DFT results

compound  symmetry  system  method  remark  result
orthorhombic Ag-Cu-Sn compound Ag2CuSn (100) surface  Pmn21  9.2 Å film  LDA  -  average DOS within approximately ±0.2 eV of the Fermi level 0.267 states/eV per atom
monoclinic Co-Fe compound CoFe (100) surface  C2/m  12.7 Å film  PBE  -  average DOS within approximately ±0.2 eV of the Fermi level 0.935 states/eV per atom; spin polarization ratio near the Fermi energy -66.68 %; highest spin magnetic moment among all atomic sites 2.919 μB
monoclinic Hf4ZrC5 (hafnium zirconium carbide)  C2/m  (100)-oriented surface, 9.4 Å film  r²SCAN  -  average DOS within approximately ±0.2 eV of the Fermi level 0.497 states/eV per atom
rock-salt NZr  Fm-3m  -  LDA  -  average DOS within approximately ±0.2 eV of the Fermi level 0.322 states/eV per atom; avg. Fermi velocity vF 10.52 10⁵ m/s
rhombohedral CHfNZr (11-20) surface  R3m  8.2 Å film  PBEsol  -  average DOS within approximately ±0.2 eV of the Fermi level 0.262 states/eV per atom
PtNiGeSi  Pmm2  (110) surface, 4.7 Å film  PBE  -  average DOS within approximately ±0.2 eV of the Fermi level 0.289 states/eV per atom
hexagonal Sc-Au compound ScAu3 (0001) surface  P63/mmc  4.8 Å film  PBE  doubtful  average DOS within approximately ±0.2 eV of the Fermi level 0.404 states/eV per atom
orthorhombic VWSi4 (vanadium tungsten silicide)  Cmmm  (010)-oriented surface, 15.6 Å film  PBE+rVV10L  -  average DOS within approximately ±0.2 eV of the Fermi level 0.535 states/eV per atom
HfTe2  P-3m1  sheet, 3 layers  PBE+D3(BJ)  -  average DOS within approximately ±0.2 eV of the Fermi level 0.275 states/eV per atom
orthorhombic GeIrPtSi (010) surface  Pmc21  12.2 Å film  PBEsol  -  average DOS within approximately ±0.2 eV of the Fermi level 0.211 states/eV per atom
tetragonal LaMn2Si2 (lanthanum manganese silicide)  I4/mmm  (101)-oriented surface, 11.3 Å film  PBE  -  average DOS within approximately ±0.2 eV of the Fermi level 0.773 states/eV per atom; spin polarization ratio near the Fermi energy -15.04 %; highest spin magnetic moment among all atomic sites 2.866 μB
Fe-Ni compound Fe2Ni3  -  thin (001)-oriented layer, about 13 Å thick ({110} on the underlying cubic axes)  AM05  -  average DOS within approximately ±0.2 eV of the Fermi level 0.999 states/eV per atom; spin polarization ratio near the Fermi energy -67.26 %; highest spin magnetic moment among all atomic sites 2.741 μB